francium cesium manganese bromide (FrCsMn2Br6) (P-6m2)
functional: r2SCAN meta-GGA
remark: not the ground state
isotropic Poisson ratio (VRH): 0.304
polycrystalline longitudinal sound velocity: 2.257 km/s
transverse sound velocity vt of the polycrystalline aggregate: 1.197 km/s
Debye characteristic temperature from elastic data: 123.2 K